compound, case, theory, remark, energy relative to the antipolar Pbca film [meV per formula unit]
tetragonal (P42/nmc) ZrO2 with Al on 6.25% of the cation sites and compensating vacancies on 1.56% of the O sites, "clamped to the polar phase's (111) plane at -2% biaxial strain, in its own lowest orientation, one quasi-random Zr30Al2O63 cell", LDA, the same calculation in r2SCAN+rVV10 missed its lab check, -33.0
Si-doped tetragonal ZrO2 (P42/nmc) with 6.25% of the cation sites substituted, "epitaxially strained to the (111) plane of the polar phase at -3% biaxial strain, in its own lowest-energy orientation, single Zr30Si2O64 SQS", HSE06 on r2SCAN+rVV10 geometries, "the same calculation in r2SCAN+rVV10 missed its lab check; the tetragonal cell is distorted, and is tetragonal only on average", -99.4